DFT results

V_O near the a-HfO2/a-Al2O3 interface, 1.9 Å into the amorphous Al2O3 from interface 1, at a site bonded to 3 Al | HISS (remark: one site in one model; a metastable level in HSE06; the same calculation in HSE06 missed its lab check) | thermodynamic charge-state transition energy (+1/0) measured from the valence band top of amorphous HfO2 4.14 eV
O vacancy next to 2 substitutional N on 2 neighboring O sites, near the interface of amorphous HfO2 on amorphous SiO2, 1.2 Å into the amorphous HfO2 from interface 1 | HISS (remark: one site in one model; the same calculation in HSE06 missed its lab check) | thermodynamic charge-state transition energy (-1/-2) measured from the valence band top of amorphous HfO2 4.94 eV